Formula & Symmetry & Case & Functional & DOS within ~0.2 eV of E$_F$ [states/eV per atom] \\
\hline
hexagonal Pd$_2$CuIn & P-6m2, hexagonal & P = 4 GPa & WC & 0.523 \\